Simulation summary

[r2SCAN] Cl substituting for Ni at the (110) twin boundary in MnP-type NiSi, substituting for Ni 2.7 Å from the boundary plane, one solute atom per 0.68 nm² (remark: not checked against measurements): segregation energy from a substitutional site in bulk NiSi (negative if bound) = -0.70 eV